Calculated properties

revPBE+D3(BJ) gives TlAsI<sub>4</sub> (No. 65) a reciprocal of the direction-averaged inverse hole effective mass of 0.296 m_e. WC predicts that KLaZr<sub>2</sub>O<sub>6</sub> (No. 38) has a reciprocal of the direction-averaged inverse hole effective mass of 1.367 m_e.